DFT results

ordered Zr0.25Ti0.75O2 (space group P2, #3), at 5 GPa / GGA-PBEsol / calculated bandgap energy 2.88 eV